Simulation summary

| Crystal | System | Method | Remark | He Bader charge [e] | Maximum displacement magnitude among the glass matrix atoms [angstrom] | Strain energy E_strain of the host glass [eV] |
|---|---|---|---|---|---|---|
| non-crystalline SiO2 | one He atom, TS geometry at one supercell's bottleneck, ringed by 6 Si and 6 O atoms and centred 2.31 Å from the nearest atom of the empty host, with a closest He–O contact of 2.47 Å | r2SCAN+rVV10 | a learned potential made the glass | -0.02 | 0.18 | 0.02 |
| Si27C18O45H54 model of organosilicate glass (SiCOH) with a methyl-to-silicon ratio of 2:3 | one He atom, transition-state geometry, bottleneck of one supercell, Si13O13 ring, centered 1.48 Å from the nearest atom of the pristine host, shortest guest–host distance 2.21 Å for He···H | r2SCAN+rVV10 | the glass is a bond-switching model | -0.01 | 1.31 | 0.11 |